Crystal & Case & Method & Remark & Initial-state O 1s core-level binding energy shift relative to the O average in the defect-free film [eV] & Initial-state contribution to the O 1s binding energy shift, referenced to the same atom with no defect present [eV] \\
\hline
low-density amorphous structure of InGaZnO4 at 5.24 grams per cubic centimetre & O atom (bonded to 1 In and 2 Ga; to 2 In and 2 Ga without the defect; 3.15 Å from the defect) at an O vacancy (charge +2; the missing O was bonded to 2 In and 2 Zn; nearest metals Zn at 2.3 Å, In at 2.5 Å, Zn at 3.1 Å, Ga at 3.3 Å and In at 3.3 Å) & DFT-r2SCAN & not checked against measurements; a learned potential made the glass; without the cell's charged background, about 0.2 eV higher per unit of positive charge; with the core hole its sign may differ & 0.42 & -0.14 \\